Simulation summary

Ti2Cu2GeSi [Pmn21], (120) surface, slab: large; BEEF-vdW, on RPBE's structures; energy of adsorption E_ad of hydrogen at the BEEF-vdW level -0.36 eV
Mo3S4 [R-3], (10-11) surface, slab: large; BEEF-vdW, on RPBE's structures; energy of adsorption E_ad of hydrogen at the BEEF-vdW level 0.18 eV
Sn₂AgY(111) surface [P4/mmm, #123], slab: large; BEEF-vdW, on RPBE's structures; energy of adsorption E_ad of hydrogen at the BEEF-vdW level 0.16 eV; BEEF-vdW adsorption energy of CO -0.83 eV; hydrogen adsorption energy minus CO adsorption energy calculated with the BEEF-vdW functional 0.99 eV
Ag₉Ru₁₀Zr₅MgSc₁₀(001) surface [I4, #79], slab: large; BEEF-vdW, on RPBE's structures; energy of adsorption E_ad of hydrogen at the BEEF-vdW level -0.08 eV; BEEF-vdW adsorption energy of CO -0.34 eV; hydrogen adsorption energy minus CO adsorption energy calculated with the BEEF-vdW functional 0.27 eV
Cu2Sb-type MnAlGe [P4/nmm], (001) surface, slab: large; BEEF-vdW, on RPBE's structures; energy of adsorption E_ad of hydrogen at the BEEF-vdW level -0.37 eV; energy of adsorption E_ad of sulfur at the BEEF-vdW level -1.06 eV; BEEF-vdW adsorption energy difference (H minus S) 0.69 eV
Sn₂Nb(110) surface [I4/mcm, #140], slab: large; BEEF-vdW, on RPBE's structures; energy of adsorption E_ad of hydrogen at the BEEF-vdW level -0.69 eV
hexagonal nickel nitride(112̄1) surface; BEEF-vdW, on RPBE's structures; energy of adsorption E_ad of hydrogen at the BEEF-vdW level -0.74 eV
Cu₃AsTe₄(210) surface [Pmn2₁, #31], slab: large; BEEF-vdW, on RPBE's structures; energy of adsorption E_ad of hydrogen at the BEEF-vdW level 0.11 eV; BEEF-vdW adsorption energy of CO -0.56 eV; hydrogen adsorption energy minus CO adsorption energy calculated with the BEEF-vdW functional 0.67 eV
C54-titanium disilicide(111) surface, slab: large; BEEF-vdW, on RPBE's structures; energy of adsorption E_ad of hydrogen at the BEEF-vdW level -0.14 eV; energy of adsorption E_ad of nitrogen at the BEEF-vdW level -0.93 eV; BEEF-vdW adsorption energy difference (H minus N) 0.80 eV